Crystal, Symmetry, Case, Theory, Remark, Result
Ge2InSr5, #140, "(101) surface, outermost layer a half-occupied layer of Sr, subsurface a half-occupied layer of In, a half-occupied layer of Sr and Ge", DFT (r2SCAN), -, moment within spheres of topmost atoms (In) 0.41 μB
brannerite-type CoO6V2, -, "(20-1) surface, outermost layer O, subsurface V", r²SCAN+U, -, moment within spheres of topmost atoms (Co) 2.52 μB
AlMnO5Y, #55, "(010) surface, outermost layer a half-occupied layer of Y, subsurface a half-occupied layer of O, a half-occupied layer of O, a half-occupied layer of Y and Al", r²SCAN+U, -, moment within spheres of topmost atoms (Mn) 2.50 μB
Br5CoCs3, #140, "(101) surface, outermost layer a half-occupied layer of Br, subsurface Br and Cs", r²SCAN+U+rVV10, -, moment within spheres of topmost atoms (Co) 2.59 μB
Sr4FeSbO8, Cmmm, "(110) surface, ending in half a plane of Fe over Sr", r²SCAN+U, -, moment within spheres of topmost atoms (Fe) 3.45 μB
NiO8Re2, #12, "(110) surface, outermost layer a half-occupied layer of O, subsurface a half-occupied layer of O and Re", r²SCAN+U+rVV10, -, moment within spheres of topmost atoms (Ni) 1.69 μB
Ba2CrO4, #14, "(010) surface, outermost layer a half-occupied layer of Ba2O2, subsurface Ba, pattern: 1 of 2 that end so", r²SCAN+U, -, moment within spheres of topmost atoms (Cr) 1.46 μB
BaO3V, #221, "(111) surface, outermost layer a half-occupied layer of V, subsurface BaO3", DFT (r2SCAN), -, moment within spheres of topmost atoms (V) 0.53 μB
monoclinic Gd2MoO6, -, "(100) surface, outermost layer O, subsurface O and Gd", DFT (r2SCAN), -, moment within spheres of topmost atoms (Gd) 6.75 μB
BiO6RuSb, #163, "(0001) surface, outermost layer a half-occupied layer of Bi, subsurface 3 O", DFT (r2SCAN), -, moment within spheres of topmost atoms (Ru) 1.04 μB
CoNb3S6, P6322, "(0001) surface, ending in half a plane of Co over 3 S", DFT (r2SCAN), -, moment within spheres of topmost atoms (Co) 1.90 μB
K2NiZr2F12·6H2O, #14, "(100) surface, outermost layer F, subsurface H", r²SCAN+U, -, moment within spheres of topmost atoms (Ni) 1.73 μB
Ba2GdNbO6, I4/m, "(100) surface, ending in O over O and Ba2GdNbO2", DFT (r2SCAN), -, moment within spheres of topmost atoms (Gd) 6.75 μB
Ga2Pu, #191, "(10-11) surface, outermost layer Ga, subsurface Pu", DFT (r2SCAN), -, moment within spheres of topmost atoms (Pu) 5.14 μB
VSiO3, C2/c, "(010) surface, ending in VO2 over VSi2O2", r²SCAN+U, -, moment within spheres of topmost atoms (V) 2.25 μB
MnO6V2, #15, "(110) surface, outermost layer O (out of VO), subsurface V (out of VO) and 2 O", r²SCAN+U, -, moment within spheres of topmost atoms (Mn) 4.08 μB
Fe6Ge2Si, #189, "(10-10) surface, outermost layer Fe, subsurface Ge", DFT (r2SCAN), -, moment within spheres of topmost atoms (Fe) 2.83 μB
InIrO4, #14, "(001) surface, outermost layer O, subsurface O and InIr", DFT (r2SCAN), -, moment within spheres of topmost atoms (Ir) 0.54 μB
Cu2O5Sr3, #71, "(001) surface, outermost layer O, subsurface Sr", DFT (r2SCAN), -, moment within spheres of topmost atoms (Cu) 0.45 μB
Co2V2O5(SeO3)2, P21/m, "(10-2) surface, ending in 2 O (out of V2O2) over O, 2 V (out of V2O2), 4 O, Co2O, Se, O, O2Se, O2Se, O, Se, Co2O, 4 O and V2O2", r²SCAN+U, -, moment within spheres of topmost atoms (Co) 2.52 μB
F6MnSi, #148, "(10-14) surface, outermost layer F, subsurface F and MnSiF2", r²SCAN+U, -, moment within spheres of topmost atoms (Mn) 4.11 μB
O6Rh2Sr, #162, "(10-11) surface, outermost layer 2 O, subsurface Rh", DFT (r2SCAN), -, moment within spheres of topmost atoms (Rh) 0.69 μB
MnMoO6Sr2, #14, "(10-1) surface, outermost layer O, subsurface O and O", r²SCAN+U, -, moment within spheres of topmost atoms (Mn) 3.80 μB
Mn2Si2Sm, #139, "(001) surface, outermost layer a half-occupied layer of Sm, subsurface Si", DFT (r2SCAN), 4f moments left out, moment within spheres of topmost atoms (Mn) 3.47 μB
Ba2O18Ru7, #2, "(010) surface, outermost layer a half-occupied layer of RuO2, subsurface O", DFT (r2SCAN), -, moment within spheres of topmost atoms (Ru) 0.28 μB
Ir2PuSi2, #129, "(100) surface, outermost layer Ir2PuSi2, subsurface Ir2PuSi2", DFT (r2SCAN), -, moment within spheres of topmost atoms (Pu) 5.00 μB
F6PdZr, #148, "(10-11) surface, outermost layer a half-occupied layer of Pd, subsurface F", DFT (r2SCAN), -, moment within spheres of topmost atoms (Pd) 0.00 μB
CaV2O4, C2221, "(110) surface, ending in O over 2 V", r²SCAN+U, -, moment within spheres of topmost atoms (V) 1.39 μB
GdO4V, #88, "(001) surface, outermost layer 2 O, subsurface GdV", DFT (r2SCAN), -, moment within spheres of topmost atoms (Gd) 6.86 μB
MnSi2, #123, "(101) surface, outermost layer Si, subsurface Mn", DFT (r2SCAN), -, moment within spheres of topmost atoms (Mn) 1.50 μB
huntite-type B4Fe3O12Sm, -, "(01-12) surface, outermost layer a half-occupied layer of O, subsurface FeB, a half-occupied layer of O and O", r²SCAN+U, 4f moments left out, moment within spheres of topmost atoms (Fe) 3.80 μB
Ir6O19Sr4, #197, "(100) surface, outermost layer 2 O, subsurface IrO2", DFT (r2SCAN), -, moment within spheres of topmost atoms (Ir) 0.22 μB